Calculated properties

Crystal	Space group	Case	Method	d(Mo–Mo) (most elongated Mo–Mo bond, tensile strain ε = 12.5%) [Å]	d(Mo–Mo) (most elongated Mo–Mo bond, tensile strain ε = 13.9%) [Å]	d(Mo–Mo) (most elongated Mo–Mo bond, tensile strain ε = 15%) [Å]	d(Mo–Mo) (most elongated Mo–Mo bond, tensile strain ε = 16.2%) [Å]	d(Mo–Mo) (most elongated Mo–Mo bond, tensile strain ε = 17.5%) [Å]
Mo	#229	ordered substitutional alloy with Li occupying 1/16 of the Mo sites, neutral Mo15Li supercell, space group Pm-3m, uniaxial tension along [100], transverse stresses relaxed	r2SCAN	3.595	3.648	3.690	3.737	3.780